Simulation summary

Ga$_7$NAs$_6$ (I$\bar{4}$m2) by r²SCAN → a-axis lattice constant 3.901 angstrom, c-axis length 38.22 angstrom, mass density 5.434 g cm⁻³, average nearest-neighbor distance ⟨d$_{NN}$⟩ 2.366 angstrom
In2P2S2Te5Se (P1), +0.5% uniaxial strain along [010] by r²SCAN → a-axis lattice constant 6.654 angstrom, unit cell dimension b 6.828 angstrom, mass density 4.524 g cm⁻³, average nearest-neighbor distance ⟨d$_{NN}$⟩ 2.329 angstrom, shortest S–X distance (X in the first shell) 2.049 angstrom, largest S–ligand distance in the first coordination shell 2.051 angstrom
1T-manganese diselenide (P$\bar{3}$m1), under biaxial strain of +2.25% in the (0001) plane by r2SCAN+rVV10 → a-axis lattice constant 3.653 angstrom, c-axis length 5.498 angstrom, mass density 5.565 g cm⁻³, average nearest-neighbor distance ⟨d$_{NN}$⟩ 2.506 angstrom, shortest Se–X distance (X in the first shell) 2.506 angstrom, largest Se–ligand distance in the first coordination shell 2.506 angstrom
Cs$_2$TlGaCl$_6$ (Fm$\bar{3}$m) by r²SCAN → a-axis lattice constant 10.80 angstrom, mass density 3.966 g cm⁻³, average nearest-neighbor distance ⟨d$_{NN}$⟩ 2.734 angstrom
Au$_3$AgZn$_4$ (R$\bar{3}$m), pressurized to 5 GPa by r²SCAN → a-axis lattice constant 4.396 angstrom, c-axis length 21.56 angstrom, mass density 13.26 g cm⁻³, average nearest-neighbor distance ⟨d$_{NN}$⟩ 2.668 angstrom, shortest Zn–X distance (X in the first shell) 2.656 angstrom, largest Zn–ligand distance in the first coordination shell 3.109 angstrom
silver tetracyanoborate (P$\bar{4}$3m), +0.75% axial strain in the [111] direction by r²SCAN → a-axis lattice constant 5.745 angstrom, mass density 1.951 g cm⁻³, average nearest-neighbor distance ⟨d$_{NN}$⟩ 1.302 angstrom, shortest N–X distance (X in the first shell) 1.151 angstrom, largest N–ligand distance in the first coordination shell 1.151 angstrom, ⟨ε$_⊥$⟩ -0.331 %; vs experiment: unstrained AgBC4N4 (cubic, P-43m): a = 5.732 Å, density = 1.964 g/cm³ (X-ray density)
Ruddlesden–Popper K$_2$SrTa$_2$O$_7$ by r²SCAN → a-axis lattice constant 3.979 angstrom, c-axis length 21.77 angstrom, mass density 6.163 g cm⁻³, average nearest-neighbor distance ⟨d$_{NN}$⟩ 2.143 angstrom, shortest K–X distance (X in the first shell) 2.723 angstrom, largest K–ligand distance in the first coordination shell 3.038 angstrom; vs experiment: a = 3.977, c = 21.706 Å (Ruddlesden-Popper type)
KTlS3 (Cmc21) by GGA-PBEsol → a-axis lattice constant 7.053 angstrom, unit cell dimension b 10.10 angstrom, c-axis length 7.139 angstrom, mass density 4.438 g cm⁻³, average nearest-neighbor distance ⟨d$_{NN}$⟩ 2.495 angstrom
KLiSnS$_2$ (C2/m), pressurized to 3 GPa by HSE → a-axis lattice constant 14.45 angstrom, unit cell dimension b 3.892 angstrom, c-axis length 8.541 angstrom, mass density 3.224 g cm⁻³, average nearest-neighbor distance ⟨d$_{NN}$⟩ 2.511 angstrom, shortest K–X distance (X in the first shell) 3.043 angstrom
Hf2TiSe4Te2 (P3m1) by r2SCAN+D3(BJ) → a-axis lattice constant 3.756 angstrom, c-axis length 19.15 angstrom, mass density 6.925 g cm⁻³, average nearest-neighbor distance ⟨d$_{NN}$⟩ 2.674 angstrom
zincblende aluminium phosphide, +3.6% axial strain in the [111] direction by r²SCAN → a-axis lattice constant 5.521 angstrom, mass density 2.290 g cm⁻³, average nearest-neighbor distance ⟨d$_{NN}$⟩ 2.380 angstrom, shortest Al–X distance (X in the first shell) 2.380 angstrom, largest Al–ligand distance in the first coordination shell 2.424 angstrom, ⟨ε$_⊥$⟩ -0.675 %; vs experiment: unstrained AlP (cubic, F-43m): density = 2.4 g/cm³ (300 K); unstrained AlP (zinc blende, F-43m): a = 5.42 Å
ordered Si$_{0.5}$Ge$_{0.375}$Sn$_{0.125}$ (Cm) by r²SCAN → a-axis lattice constant 14.36 angstrom, unit cell dimension b 4.008 angstrom, c-axis length 6.557 angstrom, mass density 3.968 g cm⁻³, average nearest-neighbor distance ⟨d$_{NN}$⟩ 2.406 angstrom, interaxial angle β in the conventional cell 95.46 °